We ran DFT-r2SCAN on LiKTe [No. 129] and found that its absolute ratio of negative- to positive-Grüneisen mode contributions to thermal expansion at 300 K, calculated with r²SCAN is 0.00 %.

We ran DFT-r2SCAN on CuBaSF [No. 129] and found that its absolute ratio of negative- to positive-Grüneisen mode contributions to thermal expansion at 300 K, calculated with r²SCAN is 0.00 %.